## CaCuIn2 in Cmcm, at 0.5 GPa
r²SCAN+SOC results
DOS within ~0.2 eV of EF: 0.279 states/eV per atom

## In3AlBi4 in R3m
DFT-PBEsol results
computed bandgap energy: 0.0 eV

## Cs2TeBr4I2 in #139
r²SCAN+rVV10 results
me*: 0.34 m_0

## V5Ta in #164
BEEF-vdW results
DOS within ~0.2 eV of EF: 1.706 states/eV per atom

## Al2GaB2N5 in #8, [001], [010] shear strain component = +1.8%
PET-MAD-S 1.6 (machine-learned potential) results
strain energy per atom: 1.584 meV per atom
σ_shear: 3.196 GPa

## Al4RhTi in #65
MS1 results
computed bandgap energy: 0.0 eV

## In2GaAsPSb in Cm, +1.12% shear strain between [100] and [010]
SOGGA results
remark: without LO-TO splitting
highest-frequency Γ mode without LO–TO splitting: 341 cm⁻¹

## Pb4SrSeS4 in #44
r²SCAN+rVV10+SOC results
E_f: -1.0 eV per atom